Computed values

| Crystal | Functional | Remark | Specific electrical resistance at 300 K (Kubo-Greenwood) [μΩ·cm] |
|---|---|---|---|
| amorphous W52B40Hf8 | r²SCAN | a learned potential made the glass | 183 |